Computed values

Al(CH3)2Cl adsorbed on Al-terminated γ-TiAl(110) precovered with 17.5 Al per nm², cell cross-section 1.37 nm^2 by r2SCAN+rVV10//rev-vdW-DF2 (remark: the same calculation in rev-vdW-DF2 missed its lab check on clean surfaces; an adsorbed state may be short-lived; the slab's lower magnetic state isn't used) → adsorption energy (negative if bound) -1.17 eV, change in adsorption energy from the clean surface (positive if weaker) 0.31 eV